Calculated properties

Calculations on tetragonal Al2AsSb (P-4m2, no. 115) (uniaxial strain ∥ [001]: -2.4%) with GGA-PBEsol (remark: without LO-TO splitting) yield a highest zone-center phonon frequency of 353 cm⁻¹.
Calculations on orthorhombic Cu2SiO3 (Cmc2_1, no. 36) with PET-OMAD-S (machine-learned potential) (remark: without LO-TO splitting) yield a highest zone-center phonon frequency of 1008 cm⁻¹.